First-principles data

compound  functional  remark  thermochemical threshold at 0 K [eV]
gas-phase dissociative electron attachment e⁻ + GaMe(NiPr2) → GaMe + NiPr2⁻  r2SCAN-D4//ωB97X-D3(BJ)  not checked against measurements  0.85